Computed values

Formula	Space group	Case	Functional	Remark	Result
Au5Cu	P-62m	(10-10) surface, 12.7 Å film	HSE06	-	density of states within about 0.2 eV of the Fermi level 0.219 states/eV per atom
Sc2Ru3Al	Cmmm	-	r2SCAN+SOC	-	density of states within about 0.2 eV of the Fermi level 0.787 states/eV per atom
LaPtAs	I41md	(110) surface, 4.5 Å film	PBEsol	-	density of states within about 0.2 eV of the Fermi level 0.666 states/eV per atom
Rb	I4/mmm	-	r2SCAN	-	density of states within about 0.2 eV of the Fermi level 0.827 states/eV per atom; mean Fermi velocity 8.179 10⁵ m/s
(001)-oriented CaCu₂In surface	Pmma	film thickness 14.3 Å	PBEsol	-	density of states within about 0.2 eV of the Fermi level 0.551 states/eV per atom
Y4CuZn2Ga	R-3m	(11-20) surface, 4.9 Å film	HSE03	-	density of states within about 0.2 eV of the Fermi level 1.032 states/eV per atom
(100)-oriented Al₂Au₂Zr surface	P4/nmm	film thickness 4.1 Å	PBEsol	-	density of states within about 0.2 eV of the Fermi level 0.807 states/eV per atom
Ba₂GaMg₂	C2/c	-	r2SCAN+D3(BJ)	-	density of states within about 0.2 eV of the Fermi level 0.592 states/eV per atom
(100)-oriented Al₃Pt surface	Pnma	film thickness 10.2 Å	HSE12s	doubtful	density of states within about 0.2 eV of the Fermi level 0.270 states/eV per atom
Ga₄Ir₂Sc₃	-	(001) thin film, thickness ≈ 14 Å, indices referred to the ordered cell, Zn substituted for the outermost Ga	HSE06	-	density of states within about 0.2 eV of the Fermi level 0.448 states/eV per atom
ScTi4Ir5	P4/mmm	(110) surface, 8.3 Å film	r2SCAN+SOC	doubtful	density of states within about 0.2 eV of the Fermi level 0.646 states/eV per atom
(001)-oriented C₃Mo₂Sc₂ surface	C2/m	film thickness 15.5 Å	LDA	-	density of states within about 0.2 eV of the Fermi level 0.564 states/eV per atom